Simulation summary

formula & space group & system & functional & remark & result \\
\hline
the gas-phase oxidative addition Rh(CH2CHCH2)(CO)2 + SiH2Cl2 → RhH(CH2CHCH2)(SiHCl2)(CO)2 & - & - & ωB97X-D3(BJ) & - & Hirshfeld stockholder charge of the first reactant's rhodium atom 0.16 e; internuclear distance of the reacting Si–H bond in the second reactant 1.47 Å; MBO(Si–H) for the reacting bond in the second reactant 0.94; Hirshfeld atomic charge q(Si) in the second reactant 0.35 e \\
otherwise H-covered Si(110) & - & reaction SiCl4(g) → SiCl3* + Cl* (dissociative adsorption) at two bonded surface atoms (bare Si and bare Si), 1.25 nm² cell & RPBE//r2SCAN+rVV10 & not checked against measurements & adsorption energy before reaction, E(adsorbed) − E(separated) 0.21 eV; reaction energy ΔE, separated reactants → product -1.09 eV \\
reaction 16/3 RuAl(s) + [RuCl2(CO)3]2(g) → 2 Al2O3(s) + 4/3 AlCl3(s) + 22/3 Ru(s) + 6 C(s) & - & - & r2SCAN+rVV10//rev-vdW-DF2 & this method missed its lab check, putting depositions too far uphill & electronic energy change of the reaction, ΔE -21.89 eV; thermodynamic driving force as ΔG of reaction at 200 °C, each gas at 1 bar -19.38 eV; thermodynamic driving force as ΔG of reaction at 300 °C, each gas at 1 bar -18.87 eV; thermodynamic driving force as ΔG of reaction at 400 °C, each gas at 1 bar -18.35 eV \\
bare NiAl (110) substrate & - & surface Al atom (bonded to 6 Ni and 3 Al, and to O of the adsorbate; 0.2 Å above the adsorbate-free surface's top heavy atom) beside intact adsorbed N2O, at a coverage of 1.08/nm² & RPBE ΔSCF on r2SCAN+rVV10 geometries & its lab check passed, but had no case like this; its calibration, in a metal, may not carry over; at best metastable, as a reacted form is lower & Al 2p3/2 core-level binding energy relative to E$_F$ (calibrated against one experimental peak) 72.71 eV \\
RhI$_3$ adsorbed at the Si-terminated (011) face of MnP-structured RhSi, with axes b < a < c & - & - & optB88-vdW//rev-vdW-DF2 & the same calculation in rev-vdW-DF2 missed its lab check & ΔE$_{ads}$ (negative for stable adsorption) -5.05 eV; reaction energy of formation from solid rhodium, gaseous HI and gaseous H$_2$ -4.16 eV \\
reaction RuO(cymene)* → RuO* + cymene* on Ru(10-15) & - & cymene: p-cymene & rev-vdW-DF2 & the path may not begin at the reactant's pose & d$_{TS}$(Ru-C), breaking bond 2.56 Å; ν$_{imag}$ of the transition state (magnitude, slab frozen) 56 cm⁻¹; net adsorbate charge at the transition state from Bader analysis -0.88 e; ΔZPE‡ (forward) 0.00 eV \\
Ti$_2$Cd & I4/mmm, no. 139 & r2SCAN lattice parameters and atomic positions & r2SCAN + Boltzmann transport with a constant mean free path & not checked against measurements & orbital magnetoresistance with the field perpendicular to the current (three-axis average, field × mean free path = 100 T nm) 1.4 %; orbital magnetoresistance with the field perpendicular to the current (three-axis average, field × mean free path = 1000 T nm) 51 %; longitudinal orbital magnetoresistance Δρ/ρ at Bℓ = 100 T nm, averaged over three axes 0.58 %; longitudinal orbital magnetoresistance Δρ/ρ at Bℓ = 1000 T nm, averaged over three axes 17 % \\
gaseous TaF5(OH2)⁺ & - & doublet, rearranged, cation of: aquapentafluorotantalum & ωB97X-D3(BJ) & - & q$_{Hirshfeld}$(Ta) 1.16 e; lowest Hirshfeld (stockholder) charge at any one fluorine centre -0.15 e; most positive Hirshfeld charge on a single F atom -0.12 e; Hirshfeld N$_α$ − N$_β$ for the Ta atom 0.00; Hirshfeld spin population ρ$_{spin}$ of each F 0.00 \\
LuPdIn & P$\bar{6}$2m, no. 189 & r2SCAN lattice parameters and atomic positions & LAK & - & resistivity–mean free path product for transport along a, constant-λ approximation 23.5 ×10⁻¹⁶ Ω m²; resistivity–mean free path product for transport along c, constant-λ approximation 9.21 ×10⁻¹⁶ Ω m²; ρλ product (constant mean free path, from the direction-averaged conductivity) 15.5 ×10⁻¹⁶ Ω m² \\
α-quartz silicon(IV) oxide & P3$_2$21, no. 154 & Si monovacancy neighboring a F atom occupying an O lattice site, charge 0, C1 symmetry, atom: the defect's O, with 1 O and 1 Si as neighbours & DFT (r2SCAN) & - & angle between the adjacent O–O and O–Si bonds 106 ° \\
the aqueous half-reaction [MoO2(H2O)4]²⁺ + H⁺ + e⁻ ⇌ [MoO(OH)(H2O)4]²⁺ & - & - & PBE0-D3(BJ)/SMD//B3LYP-D4 with no outer waters & the same calculation in ωB97M-V/SMD missed its lab check; the method's mean absolute error on like measurements is 0.38 V & standard redox potential (vs. SHE) 0.60 V \\
AlN (aluminium nitride) & - & interstitial Fe, q = +1, spin state 2S = 3 & DFT-PBEsol & - & interatomic distance r between Fe and its 4th–6th closest N atoms 2.42 Å; bond-stretching force constant k between Fe and its 4th through 6th closest N atoms 0.4 eV/Å² \\
4H-carborundum & - & Ga atom occupying a C lattice site, polytype 4H, C h-site, defect charge +1, spin 2S = 2, no carrier-phonon scattering, N$_{def}$ = 1×10²⁰ cm⁻³, orientational average & PBEsol (partly with r2SCAN force constants) + T-matrix and Boltzmann transport & the same calculation in r2SCAN missed its lab check on dopants that give free carriers; leaves out scattering by the defect's spin or reorientation; from a small supercell, whose images affect the defect strongly; sensitive to a small gap between the defect's levels & κ$_L$ (300 K, defect mass perturbation only) 198 W/mK \\
Al$_2$O$_3$ (aluminium oxide) & R$\bar{3}$c, no. 167 & corundum-type, [10$\bar{1}$$\bar{1}$] tensile loading, remaining stresses kept at zero & DFT-PBEsol & - & true stress at 1% tensile strain 3.43 GPa; true stress at 2.5% tensile strain 8.08 GPa; true stress at 5% tensile strain 14.3 GPa; true stress at 7.5% tensile strain 18.4 GPa; true stress at 8.8% tensile strain 19.5 GPa; true stress at 10% tensile strain 20.0 GPa \\
amorphous 1:2:1 indium-gallium-zinc oxide & - & 99 O atoms, quenched sample no. 3, free of defects & DFT (r2SCAN) & such values missed their lab check; a learned potential made the glass & average absolute nuclear quadrupole coupling constant C_Q of ¹⁷O across all sites 4.03 MHz; mean abs(C_Q) of ¹⁷O (61 sites, O–metal CN = 3) 4.89 MHz; mean abs(C_Q) of ¹⁷O (38 sites, O–metal CN = 4) 2.64 MHz \\
electron-induced heterolytic cleavage As(O)H → AsO⁺ + H⁻ in the gas phase & - & - & PBE0-D3(BJ)//ωB97X-D3(BJ) & not checked against measurements & thermochemical onset at 0 K 10.32 eV \\
Pd$_2$Si (dipalladium silicide) & P$\bar{6}$2m, no. 189 & randomly distributed substitutional Si on Pd sites, 5.8 defects per 100 lattice sites, i.e. 9% of the Pd sublattice & DFT-PBEsol & part may come from the host's own distortion; many defects may have changed form on relaxing; a cell changed shape, which a film might not allow & r.m.s. atomic displacement √⟨u²⟩ relative to the lattice sites 0.25 Å; largest principal strain against the perfect crystal at equal volume (in any cell, uncertain by up to 2 points) 8.8 % \\
the reaction C2* → 2 C* on Cu(111) & - & - & optB88-vdW//rev-vdW-DF2 & the same calculation in rev-vdW-DF2 missed its lab check; only an estimate, as no saddle converged; the top lies below the separated reactants or products & E$_{TS}$ − E$_{IS}$, with the adsorbed reactant as initial state 2.81 eV \\
amorphous 2:2:1 indium-gallium-zinc oxide & - & Ga atom (bonded to 4 O; 3.28 Å from the defect) at interstitial H (charge -1; as H on metal; nearest metals Ga at 1.8 Å, Zn at 1.9 Å, In at 2.0 Å, Ga at 3.3 Å and Zn at 3.7 Å) & DFT (r2SCAN) & such values missed their lab check; a learned potential made the glass; usually not the lowest form at this charge & ⁷¹Ga quadrupole coupling constant (C_Q) -11.5 MHz; η$_Q$ 0.44 \\
Mg substituting for Si at the (011) twin boundary in C54 TiSi2 & - & substituting for Si 1.1 Å from the boundary plane, one solute atom per 1.13 nm², with a the shortest axis and c the longest & DFT (r2SCAN) & not checked against measurements & bulk-to-segregation-site energy difference for the solute, substitutional in bulk TiSi$_2$ as reference (negative = exothermic segregation) 0.03 eV \\
C (carbon) & Fd$\bar{3}$m, no. 227 & H on a lattice site, charge state +1, off-center H, free-carrier scattering neglected & PBEsol (partly with r2SCAN force constants) + T-matrix and Boltzmann transport & the same calculation in r2SCAN missed its lab check on dopants that give free carriers; from a small supercell, whose images affect the defect strongly & defect concentration at which κ$_{latt}$(300 K) is 10% below its defect-free value 2e+18 cm^-3; defect concentration at which κ$_{latt}$(300 K) is 50% below its defect-free value 2.7e+19 cm^-3 \\
dissociation of adsorbed CHC(C)OH into adsorbed CHC(C)O and H on Ir(211) & - & - & optB88-vdW//rev-vdW-DF2 & not checked against measurements & ΔE$_{rxn}$ (species adsorbed separately) -0.07 eV \\
Si$_2$N$_2$O (disilicon dinitride oxide) & Cmc2$_1$, no. 36 & interstitial H neighboring a B atom occupying a Si lattice site, charge +1, spin 1/2, about C1 symmetry, nucleus: Si with 1 O at 1.61 Å and 3 N at 1.69 to 1.80 Å, 1.8 Å from the atom with the most spin & r2SCAN on HSE06 geometries & the isotropic part lacks core polarization & A$_{iso}$(²⁹Si) 21.8 MHz; b(²⁹Si) (A∥ = a + 2b) -0.29 MHz \\
a-InGaZnO$_4$ at a low density of 5.24 g/cm³ & - & Zn atom (neighbours O at 1.93, 1.95 and 2.03 Å; H at 1.85 Å; nearest metal In at 2.96 Å; 1.85 Å from the defect) at an O vacancy holding one H (charge +1; as H on metal; the missing O was bonded to 1 In and 2 Zn; nearest metals In at 1.9 Å, Zn at 2.2 Å, Zn at 2.3 Å, Zn at 3.3 Å and In at 4.1 Å) & HSE06 ΔSCF on r2SCAN geometries & not checked against measurements; a learned potential made the glass; includes a lasting rearrangement of the glass; without the cell's charged background, about 0.2 eV higher per unit of positive charge & ΔBE(Zn 2p) relative to the Zn mean in the defect-free film 0.19 eV \\
one W atom on suspended single-layer 1H-WSe$_2$ with one O substituting for Se on the upper side & - & most stable binding configuration & r2SCAN+rVV10 & a lower state that displaces an atom of the sheet isn't counted & z coordinate relative to the sheet's mid-plane -1.57 Å; net atomic charge of W from Bader analysis 0.90 e; μ_W (Hirshfeld) 0.00 Bohr magnetons; total magnetic moment 0 Bohr magnetons; minimum W-W distance 2.24 Å; nearest-neighbor W–Se distance 2.39 Å \\
aqueous cleavage of the Si-N bond of SiH-NH at a corner of the cage Si4(NH)6, whose other corners bear H (a cluster model of silicon nitride) by water & - & 3 additional explicit water molecules, pure water, associative mechanism & ωB97M-V/SMD//B3LYP-D4 & this method missed its lab check; ωB97M-V's Si-N barriers are far below those from measured etch rates & gas-phase electronic contribution to ΔG‡ at 25 °C 54.8 kJ mol⁻¹; continuum solvation term of the activation Gibbs energy ΔG‡ at 25 °C -24.6 kJ mol⁻¹; contribution of the zero-point energy change to the free energy of activation at 25 °C 5.1 kJ mol⁻¹; ΔH$_{therm}$ contribution to ΔG‡(25 °C) 0.0 kJ mol⁻¹; ΔG‡ − ΔH‡ at 25 °C (entropic term, −TΔS‡) 44.2 kJ mol⁻¹ \\
amorphous 3:1:2 indium-gallium-zinc oxide & - & O atom (bonded to 4 In; 2.83 Å from the defect) at an O vacancy holding one H (charge +1; as H on metal; the missing O was bonded to 4 In; nearest metals In at 2.1 Å, In at 2.3 Å, In at 2.3 Å, In at 2.5 Å and Ga at 3.5 Å) & HSE06 on r2SCAN geometries & such values missed their lab check; a learned potential made the glass & C_Q (e²qQ/h) of ¹⁷O -1.83 MHz \\
a-TiO$_2$ slab with 4.1 surface OH per nm² & - & reaction O-H* + Ru(tmm)(CO)3 → O-Ru(CO)3(tmm·H)* (Ru(tmm)(CO)3 = tricarbonyl(trimethylenemethane)ruthenium) at a full inhibitor layer of acetylacetone (enol) (bound by Hacac + OH* → C5H7O2* + H2O; 2.0 per nm²), 1.46 nm² slab cell, gas phase at 10 Pa & transition-state theory on ωB97M-V//r2SCAN+rVV10 & not checked against measurements; from a constrained structure, not a true saddle; one patch of a glass that a learned potential made; with estimated vibrations & Arrhenius activation energy E$_a$ with the adsorbed state as initial state, T = 250 °C 1.58 eV; log k (base 10, k in s⁻¹) for the surface reaction from the adsorbed state at 250 °C -2.5; log10 of the reverse rate constant in s⁻¹ at 250 °C 2.5; base-10 logarithm of the per-site forward rate in s⁻¹ at 250 °C, assuming no reverse reaction -8.5 \\
IrAl & Pm$\bar{3}$m, no. 221 & freestanding nanowire (growth direction [100], diameter 0.96 nm), 16 atoms per unit cell, composition Al$_8$Ir$_8$ & PBEsol + non-self-consistent spin-orbit coupling on rescaled r2SCAN geometries & - & N(E$_F$) 0.408 states/(eV atom) \\
monoclinic hafnium dioxide & P2$_1$/c, no. 14 & interstitial Co, total magnetization (μB): 2 for q = +3, 1 for q = +2 & DFT (r2SCAN) & such energies were too low in their lab check & E$_{em}$^vert (e⁻ capture, initial q = +3) 3.23 eV \\
tetragonal KNbO$_3$(001) thin film (space group P4mm) with silver (001) top and bottom electrodes shorted together & - & 17 cation planes thick, ending in KO, fcc Ag strained to fit the film, abrupt single-domain model & r2SCAN+rVV10 & this method missed its lab check; sensitive to the k-mesh; carriers spilled into the film in r2SCAN+rVV10, so barriers and fields reflect a pinned band edge, not the interface; includes any change in the interface's bonding & n-type SBH difference between polarization states (away from minus toward the electrode) 0.89 eV; Δφ$_{Bn}$ on switching P from pointing toward the electrode to pointing away from it, scaled to the thick-film limit 1.72 eV; effective screening length of the metal–ferroelectric interface 0.201 Å \\
clean molybdenum (110) surface & - & MoCl5 adsorbed on a full inhibitor layer of pyridine (bound by pyridine → C5H4N* + ½ H2; 4.6 per nm²), 1.54 nm² slab cell, gas phase at 10 Pa & transition-state theory on rev-vdW-DF2//r2SCAN+rVV10 & not checked against measurements; each molecule is taken to wait as the bound ion; the adsorbed precursor is ionized, so this holds only at about one per cell; with estimated vibrations & log10 of the fractional coverage of physisorbed or chemisorbed intact molecules in equilibrium with the gas at 400 °C, not counting reactions 0.0 \\